Q: What does r2SCAN give for a neutral Sr-on-Pt antisite (site 1 of 3) in Sr2Pt4Zn3In (P-4m2) (30-atom cell)?
A: The mean density of states in a window of roughly ±0.4 eV centred on EF is 0.390 states/eV per atom.

Q: What does AM05 give for Hf substituting for V in B2 VRu (Pm-3m) (1 in 16)?
A: The mean density of states in a window of roughly ±0.4 eV centred on EF is 1.538 states/eV per atom.

Q: What does r2SCAN give for a neutral manganese antisite on the cobalt site (MnCo) in CoHfMnNb (F4̄3m) (32-atom supercell)?
A: The mean density of states in a window of roughly ±0.4 eV centred on EF is 0.513 states/eV per atom, the spin polarisation near the Fermi level is 43.43 %, the total spin moment per cell is 7.394 Bohr magnetons and the largest local magnetic moment (spin contribution) is 1.505 Bohr magnetons.

Q: What does MS-B86bl give for IrRh₃Sr₂ (R3̄m)?
A: The mean density of states in a window of roughly ±0.4 eV centred on EF is 1.071 states/eV per atom.

Task: estimate the PBEsol result for rhodium-site iridium (IrRh) in Cu₄NbRh (F4̄3m) (site fraction 1/4).
Answer: mean density of states in a window of roughly ±0.4 eV centred on EF 0.394 states/eV per atom

Task: estimate the HSE06 result for strontium-site potassium (KSr) in Ga₁₀PdSr₂ (I4/mmm) (site fraction 1/4).
Answer: mean density of states in a window of roughly ±0.4 eV centred on EF 0.246 states/eV per atom

Task: estimate the r2SCAN result for a neutral Hf vacancy (site 2 of 2) in ScHf3Ir12 (P4/mmm) (32-atom cell).
Answer: mean density of states in a window of roughly ±0.4 eV centred on EF 0.795 states/eV per atom

Q: What does r²SCAN-L give for a neutral ytterbium antisite on the iridium site (YbIr) in cubic Laves phase Ir₂Yb (24-atom supercell)?
A: The mean density of states in a window of roughly ±0.4 eV centred on EF is 0.680 states/eV per atom.